First-principles data

methyl-functionalized amorphous SiO2 (model of SiOCH) with 2.8 Si-CH3/nm² and 1.4 OH/nm², reaction O-H* + Hf(NMe2)4 → O-Hf(NMe2)3* + HNMe2 (Hf(NMe2)4 = tetrakis(dimethylamido)hafnium) at a full inhibitor layer of acetic acid (bound by AcOH + OH* → C2H3O2* + H2O; 0.7 per nm²), 1.45 nm² supercell, gas pressure 10 Pa
functional: transition-state theory on optB88-vdW//r²SCAN+rVV10
remark: not checked against measurements; from a constrained structure, not a true saddle; one patch of a glass that a learned potential made; the slab may have a lower form; the top may be a constrained point on the way into the layer; with estimated vibrations
base-10 logarithm of the per-site net rate in s⁻¹ at 150 °C, assuming no competing reactions: 0.1
base-10 logarithm of the per-site net rate in s⁻¹ at 250 °C, assuming no competing reactions: -1.0
base-10 logarithm of the per-site net rate in s⁻¹ at 350 °C, assuming no competing reactions: -1.7

amorphous Si3N4 surface with 4.3 F atoms and 4.3 NH groups per nm², reaction BuSH → SBu* + H* (by S-H scission, opening one of the surface's Si-N bonds; BuSH = butanethiol), 1.16 nm² supercell, gas pressure 10 Pa
functional: transition-state theory on r²SCAN+rVV10
remark: this method missed its lab check on sticking probabilities; its edge-sharing tetrahedra may be unusually reactive; one patch of a glass that a learned potential made; the product can fall back, so it assumes a further step that takes 1 s; the slab has a lower form
base-10 logarithm of the per-site net rate in s⁻¹ at 150 °C, assuming no competing reactions: -7.5
base-10 logarithm of the per-site net rate in s⁻¹ at 250 °C, assuming no competing reactions: -8.6
base-10 logarithm of the per-site net rate in s⁻¹ at 350 °C, assuming no competing reactions: -9.4
base-10 logarithm of the per-site net rate in s⁻¹ at 450 °C, assuming no competing reactions: -9.9

clean W(110) surface, reaction SiMe2(nOct)(NMe2) → SiMe2(nOct)* + NMe2* (SiMe2(nOct)(NMe2) = (dimethylamino)dimethyl(octyl)silane), 1.48 nm² supercell, gas pressure 10 Pa
functional: transition-state theory on r²SCAN+rVV10
remark: this method missed its lab check on sticking probabilities; a lower path may exist; crowded by its periodic images; with estimated vibrations
base-10 logarithm of the per-site net rate in s⁻¹ at 150 °C, assuming no competing reactions: 4.1
base-10 logarithm of the per-site net rate in s⁻¹ at 250 °C, assuming no competing reactions: 4.2
base-10 logarithm of the per-site net rate in s⁻¹ at 350 °C, assuming no competing reactions: 4.2
base-10 logarithm of the per-site net rate in s⁻¹ at 450 °C, assuming no competing reactions: 4.1

Ru(0001), with a quarter layer of O in hcp hollows (2×2), reaction MoF6 → MoF5* + F*, 1.01 nm² cell, gas at 10 Pa
functional: transition-state theory on rev-vdW-DF2//r²SCAN+rVV10
remark: this method missed its lab check on sticking probabilities; a structure isn't fully relaxed; the product can fall back, so it assumes a further step that takes 1 s
base-10 logarithm of the per-site net rate in s⁻¹ at 150 °C, assuming no competing reactions: 4.1
base-10 logarithm of the per-site net rate in s⁻¹ at 250 °C, assuming no competing reactions: 1.3
base-10 logarithm of the per-site net rate in s⁻¹ at 350 °C, assuming no competing reactions: -0.8
base-10 logarithm of the per-site net rate in s⁻¹ at 450 °C, assuming no competing reactions: -2.3

a-Al2O3 with an OH site density of 7.2 sites/nm², reaction O-H* + Hf(NMe2)4 → O-Hf(NMe2)3* + HNMe2 (Hf(NMe2)4 = tetrakis(dimethylamido)hafnium) at a full inhibitor layer of (dimethylamino)trimethylsilane (bound by SiMe3(NMe2) + H* → SiC3H9* + C2H7N; 2.7 per nm²), 1.11 nm² supercell, gas pressure 10 Pa
functional: transition-state theory on optB88-vdW//r²SCAN+rVV10
remark: not checked against measurements; one patch of a glass that a learned potential made; the slab has a lower form; with estimated vibrations
base-10 logarithm of the per-site net rate in s⁻¹ at 150 °C, assuming no competing reactions: -16.4
base-10 logarithm of the per-site net rate in s⁻¹ at 250 °C, assuming no competing reactions: -14.3
base-10 logarithm of the per-site net rate in s⁻¹ at 350 °C, assuming no competing reactions: -12.9